[r²SCAN] Sr3Al8 in Immm: permittivity at 633 nm (ε1) = 2.2, permittivity at 633 nm (ε2) = 22
[r²SCAN] TiV3Al2C2 in P3m1: permittivity at 633 nm (ε1) = 6.0, permittivity at 633 nm (ε2) = 16